## W<sub>2</sub>Co<sub>3</sub>Ag<sub>3</sub> in Amm2, no. 38, +2.25% shear strain between [100] and [001]
r2SCAN results
mean distance to the nearest neighbour: 2.459 Å
shortest distance from Ag to its first shell of neighbours: 2.614 Å
longest distance from Ag to its first shell of neighbours: 2.972 Å

## As<sub>6</sub>S<sub>2</sub>Te<sub>7</sub> in C2/m, no. 12, on the lattice of Sb6S2Te7
r²SCAN+D3(BJ) results
mean distance to the nearest neighbour: 2.620 Å
mean distance from the As site to its first shell of neighbours: 2.927 Å

## A15 trivanadium silicide in Pm-3n, no. 223, +1.5% shear strain between [110] and [001]
r2SCAN results
mean distance to the nearest neighbour: 2.409 Å
shortest distance from Si to its first shell of neighbours: 2.617 Å
longest distance from Si to its first shell of neighbours: 2.618 Å

## C6Br6 in P21/c, +1.5% biaxial strain in the (100) plane, other dimensions held
HSE06+D3 results
mean distance to the nearest neighbour: 1.634 Å
shortest distance from C to its first shell of neighbours: 1.397 Å
longest distance from C to its first shell of neighbours: 1.397 Å

## MgHgZnSe<sub>3</sub> in Imm2, no. 44, on the lattice of MgHgZnS3
HSE06 results
mean distance to the nearest neighbour: 2.424 Å
mean distance from the Se site to its 4 nearest neighbours: 2.456 Å

## Hf<sub>6</sub>SnSi in Pm-3, no. 200, on the lattice of Hf6WSi
r2SCAN results
mean distance to the nearest neighbour: 2.760 Å
mean distance from the Sn site to its 12 nearest neighbours: 3.035 Å

## Ba<sub>2</sub>PbO<sub>2</sub>S<sub>2</sub> in P2<sub>1</sub>/m, no. 11, on the lattice of Ba2GeO2S2
r2SCAN results
mean distance to the nearest neighbour: 2.360 Å
mean distance from the Pb site to its 2 nearest neighbours: 2.104 Å

## C<sub>2</sub>H<sub>6</sub>Cl<sub>5</sub>SeTa in Cmc2<sub>1</sub>, no. 36, +2% biaxial strain in the (001) plane, other dimensions held
HSE06+D3 results
mean distance to the nearest neighbour: 1.633 Å
shortest distance from Cl to its first shell of neighbours: 2.289 Å
longest distance from Cl to its first shell of neighbours: 2.330 Å

## ilmenite-type LiNbO3 in R-3, +5.4% shear strain between [1-100] and [0001]
HSE06 results
mean distance to the nearest neighbour: 1.920 Å
shortest distance from Nb to its first shell of neighbours: 1.871 Å
longest distance from Nb to its first shell of neighbours: 2.126 Å

## Sn3CdS4 in Pm-3m, on the lattice of Sn3ZnS4
PBEsol results
mean distance to the nearest neighbour: 2.795 Å
mean distance from the Cd site to its 6 nearest neighbours: 2.795 Å

## Ta7Co6 in R-3m, +1% biaxial strain in the (0001) plane, other dimensions held
r2SCAN results
mean distance to the nearest neighbour: 2.555 Å
shortest distance from Co to its first shell of neighbours: 2.434 Å
longest distance from Co to its first shell of neighbours: 3.037 Å

## Ir<sub>3</sub>Pb<sub>4</sub> in R-3m, no. 166, on the lattice of Ir3Sn4
r2SCAN results
mean distance to the nearest neighbour: 2.684 Å
mean distance from the Pb site to its first shell of neighbours: 2.818 Å

## W3SeS in Cmcm, on the lattice of Nb3SeS
r²SCAN+D3(BJ) results
mean distance to the nearest neighbour: 2.569 Å
mean distance from the W site to its first shell of neighbours: 2.699 Å

## CoPtGeSi in Pmc2<sub>1</sub>, no. 26, +1.8% shear strain between [001] and [100]
r2SCAN results
mean distance to the nearest neighbour: 2.343 Å
shortest distance from Co to its first shell of neighbours: 2.304 Å
longest distance from Co to its first shell of neighbours: 2.925 Å

## TaNbWMo in F-43m, no. 216, +2.25% uniaxial strain along [001], other dimensions held
r2SCAN results
mean distance to the nearest neighbour: 2.812 Å
shortest distance from Ta to its first shell of neighbours: 2.812 Å
longest distance from Ta to its first shell of neighbours: 2.812 Å

## Cd<sub>4</sub>SnSTe<sub>4</sub> in R-3m, no. 166, on the lattice of Pb4SnSTe4
r2SCAN results
mean distance to the nearest neighbour: 3.149 Å
mean distance from the Cd site to its 6 nearest neighbours: 3.175 Å

## LiBa<sub>4</sub>Bi<sub>3</sub>O<sub>12</sub> in Im-3m, no. 229, +2% uniaxial strain along [111], other dimensions held
HSE06 results
mean distance to the nearest neighbour: 2.254 Å
shortest distance from Ba to its first shell of neighbours: 2.988 Å
longest distance from Ba to its first shell of neighbours: 3.071 Å

## antiperovskite Lu<sub>3</sub>AlC, on the lattice of Lu3TlC
r2SCAN results
mean distance to the nearest neighbour: 2.578 Å
mean distance from the Al site to its 12 nearest neighbours: 3.366 Å

## NiAgIn<sub>2</sub> in P2<sub>1</sub>/m, no. 11, on the lattice of NiAgSn2
PBEsol results
mean distance to the nearest neighbour: 2.676 Å
mean distance from the In site to its 12 nearest neighbours: 3.032 Å

## Ba2CdN2 in I4/mmm, on the lattice of Ba2ZnN2
r2SCAN results
mean distance to the nearest neighbour: 2.184 Å
mean distance from the Cd site to its 2 nearest neighbours: 2.007 Å

## In<sub>3</sub>AlP<sub>2</sub>Sb<sub>2</sub> in P3m1, no. 156, +1% biaxial strain in the (10-10) plane, other dimensions held
r2SCAN results
mean distance to the nearest neighbour: 2.605 Å
shortest distance from In to its first shell of neighbours: 2.584 Å
longest distance from In to its first shell of neighbours: 2.860 Å

## TiBi in P2<sub>1</sub>3, no. 198, on the lattice of ZrBi
PBEsol results
mean distance to the nearest neighbour: 2.963 Å
mean distance from the Ti site to its 13 nearest neighbours: 3.290 Å

## Sr<sub>2</sub>CaBr<sub>6</sub> in C2/m, no. 12, +1.5% uniaxial strain along [001], other dimensions held
HSE06+D3 results
mean distance to the nearest neighbour: 2.977 Å
shortest distance from Ca to its first shell of neighbours: 2.923 Å
longest distance from Ca to its first shell of neighbours: 2.947 Å

## kesterite CZTSe, +2.25% biaxial strain in the (110) plane, other dimensions held
r2SCAN results
mean distance to the nearest neighbour: 2.475 Å
shortest distance from Sn to its first shell of neighbours: 2.608 Å
longest distance from Sn to its first shell of neighbours: 2.620 Å

## Al3In3N3P2As in P1, on the lattice of Al3Ga3N3P2As
r2SCAN results
mean distance to the nearest neighbour: 2.023 Å

## SmScP<sub>2</sub> in R-3m, no. 166, on the lattice of LaScP2
PBEsol results
mean distance to the nearest neighbour: 2.771 Å
mean distance from the Sm site to its 6 nearest neighbours: 2.892 Å

## Cu<sub>2</sub>TiS<sub>3</sub> in Cc, no. 9, on the lattice of Cu2SnS3
PBEsol results
mean distance to the nearest neighbour: 2.306 Å
mean distance from the Ti site to its 4 nearest neighbours: 2.328 Å

## ScCoF6 in R-3, on the lattice of TlCoF6
r2SCAN results
mean distance to the nearest neighbour: 1.928 Å
mean distance from the Sc site to its 6 nearest neighbours: 2.033 Å

## Ti<sub>5</sub>In in Cmmm, no. 65, +1.5% uniaxial strain along [010], other dimensions held
r2SCAN results
mean distance to the nearest neighbour: 2.880 Å
shortest distance from In to its first shell of neighbours: 2.921 Å
longest distance from In to its first shell of neighbours: 3.019 Å

## Zr<sub>2</sub>Pt<sub>2</sub>Se<sub>5</sub>Te<sub>3</sub> in P3m1, no. 156, +2.4% biaxial strain in the (0001) plane, other dimensions held
r²SCAN+D3(BJ) results
mean distance to the nearest neighbour: 2.684 Å
shortest distance from Pt to its first shell of neighbours: 2.594 Å
longest distance from Pt to its first shell of neighbours: 2.661 Å

## A15 V3Sn in Pm-3n, -1.5% biaxial strain in the (111) plane, other dimensions held
r2SCAN results
mean distance to the nearest neighbour: 2.515 Å
shortest distance from V to its first shell of neighbours: 2.443 Å
longest distance from V to its first shell of neighbours: 3.028 Å

## Mg<sub>2</sub>Co<sub>2</sub>Si in P4/mbm, no. 127, on the lattice of Mg2Co2Ge
PBEsol results
mean distance to the nearest neighbour: 2.415 Å
mean distance from the Si site to its 4 nearest neighbours: 2.272 Å